DFT results

Task: estimate the PBE+U result for Mn<sub>2</sub>CoSn<sub>3</sub>O<sub>9</sub> (C2/c, #15).
Answer: formation energy -1.8 eV/atom

Q: What does PET-OMat-S+D3(BJ) (machine-learned potential) give for iridium diphosphide (P2<sub>1</sub>/c, #14)?
A: The formation energy is -0.8 eV/atom.

Q: What does DFT (PBEsol) give for ZrCrNbN<sub>3</sub> (Imm2, #44)?
A: The formation energy is -1.2 eV/atom.

Task: estimate the PET-OMat-S (machine-learned potential) result for NbMo (R-3m, #166).
Answer: formation energy 0.3 eV/atom